First-principles data

Cd2PI (11-20) (No. 160) (6.5 Å thick film) was studied in GGA-PBE, where its calculated band gap equals 1.65 eV.